A (100) slab of BaCoNiP₂ in I-4m2, tetragonal (3.8 Å thick film) was studied in PBEsol, where its work function equals 4.54 eV.